Calculated properties

| compound | symmetry | theory | total magnetic moment per atom [μ_B/atom] |
|---|---|---|---|
| Fe2Nb5VSe20 | Pm | r2SCAN+rVV10 | 0.0 |
| orthorhombic Li2PuO4 | Pnma, No. 62 | r2SCAN+U | 0.3 |
| rhombohedral FeCu2Al4 | R-3m, No. 166 | r2SCAN meta-GGA | 0.0 |
| Sc3CrMn8 | P1 | r2SCAN meta-GGA | 0.0 |
| monoclinic BaMnH2Cl8 | C2/m, No. 12 | r2SCAN+U+rVV10 | 0.0 |
| monoclinic Cu2Mg11O13 | C2/m, No. 12 | r2SCAN meta-GGA | 0.0 |
| rhombohedral Ni2ScAsO6 | R3, No. 146 | r2SCAN+U | 0.0 |
| hexagonal CrNi5 | P-62m, No. 189 | r2SCAN meta-GGA | 0.9 |